Calculated properties

Crystal & Case & Method & Remark & Result \\
\hline
monoclinic ZrO$_{2}$ & $\mathrm{F_{O}}$-$\mathrm{Sr_{Zr}}$ pair, charge 0, spin 1/2, on the O site with 3 Zr at a mean 2.09 Å, about C1 symmetry, nucleus: Zr with 7 O at 2.04 to 2.31 Å, 3.94 Å from the atom with the most spin & r²SCAN on HSE06 geometries & this charge is never the stable one & Voronoi atomic spin population ρ 0.006 electrons \\
reaction Ni(iPr-dad)2* → Ni(iPr-dad)* + iPr-dad* on Ni/Si-terminated NiSi(111) precovered with 1.3 N(CH3)2 per nm² & 1.54 nm² cell, iPr-dad: 1,4-diisopropyl-1,4-diazabutadiene & harmonic transition-state theory on optB88-vdW//rev-vdW-DF2 & the same calculation in rev-vdW-DF2 missed its lab check on clean surfaces' barriers; the barrier may be too high, as the path starts above the reactants' lowest state; DFT didn't follow the whole path; may be too fast, as any rise to the separated fragments isn't counted & log10 of the forward rate coefficient in s⁻¹ at 200 °C 3.4; log10 of the forward rate coefficient in s⁻¹ at 300 °C 4.9; log10 of the forward rate coefficient in s⁻¹ at 400 °C 5.9 \\
α-cristobalite SiO2(101) with 4.9 single silanols per nm² & band of the Si-O stretch of OH bonded to Hf and Si (one mode per cell) at the reacting site after the step O-HfI3* + NH3 → O-HfI2(NH2)* + HI (earlier: HfI4 binds at O-H and loses I as HI), 1.6 nm² cell & DFT-PBEsol & another conformer than in r2SCAN+rVV10; the product may have lower forms & average length of the stretching bonds 1.682 Å \\
gaseous Mo(GeH3O)(OH)Cl2 & - & ωB97M-V//ωB97X-D3(BJ) & - & multiplicity of the most stable spin state 3 \\